Simulation summary

With r²SCAN, we obtain for SrAg3Al2 (P6/mmm) (+3% uniaxial strain along [0001], other dimensions held) a mean distance to the nearest neighbour of 2.858 Å, a shortest distance from Ag to its first shell of neighbours of 2.761 Å and a longest distance from Ag to its first shell of neighbours of 2.896 Å.
Calculations on ZrPtSi3 (P2/m) with HSE03 yield a density of states within about 0.2 eV of the Fermi level of 0.223 states/eV per atom.
With GGA-PBEsol, we obtain for UReB3 (P6_3/mmc) (+2.4% biaxial strain in the (0001) plane) a density of states within about 0.2 eV of the Fermi level of 0.785 states/eV per atom, an energy relative to the unstrained cell of 25.58 meV/atom and a mean in-plane stress, positive in tension of 14.57 GPa.
With GGA-PBEsol, we obtain for NpNi2Si2 (I4/mmm) (+2.25% biaxial strain in the (110) plane) (remark: doubtful: the cell isn't fully relaxed) a spin polarisation near the Fermi level of 23.13 %.
Calculations on MoP2 (Pa-3) with WC (remark: doubtful: the run may have ended in a false, metastable or unconverged electronic or spin state) yield a magnetic moment of 0.00 μB/atom.
Calculations on La4Zn4Mg3In (Pm) with PET-OMat-S (machine-learned potential) yield a lowest optical phonon at the zone centre (negative if imaginary) of 44.03 cm⁻¹.
Calculations on galena (PbS) (Fm-3m) with AM05 yield a calculated smallest direct gap of 0.313 eV. When PbS (Fm-3m) is measured, the smallest direct gap is 0.41 eV (rocksalt, 300 K).
Calculations on La3CP (Cmcm) with PET-OMAD-S (machine-learned potential) yield a bulk modulus of 70 GPa.
Calculations on SrFe2Se6 (P-31m) (at 1 GPa) with LDA (remark: doubtful: the cells may differ in a second way, such as a distortion that only some of them made, so their differences needn't come from the stated change) yield a magnetic moment of 0.21 μB/atom.
With rev-vdW-DF2, we obtain for PbSi4C3Ge2 (Imm2) a density of states within about 0.2 eV of the Fermi level of 0.183 states/eV per atom.
With HISS, we obtain for Ni3Sb2 (Ibam) a density of states within about 0.2 eV of the Fermi level of 0.302 states/eV per atom.
Calculations on W4Se5S3 (Cm) (+0.75% uniaxial strain along [010]) with r²SCAN+D3(BJ) yield a volume of 19.7 Å³/atom.
Calculations on RuCoNi2Al6 (P3m1) with GGA-PBEsol yield a bulk modulus of 146 GPa.
With LDA, we obtain for fcc Ar (Fm-3m) (+1.6% biaxial strain in the (111) plane, other dimensions held) an energy relative to the unstrained cell of 0.772 meV/atom and a mean in-plane stress, positive in tension of 0.243 GPa.
Calculations on Li2InGaSe4 (I-42m) with HSE06 (remark: doubtful: it relaxed to a cell whose proportions differ from the given one's by over 8%; without LO-TO splitting) yield a highest zone-center phonon of 422 cm-1.
Calculations on Mg3Nb6O11 (P-3m1) (+1.5% biaxial strain in the (10-10) plane, other dimensions held) with PET-OMat-S (machine-learned potential) yield an energy relative to the unstrained cell of 6.769 meV/atom and a mean in-plane stress, positive in tension of 5.731 GPa.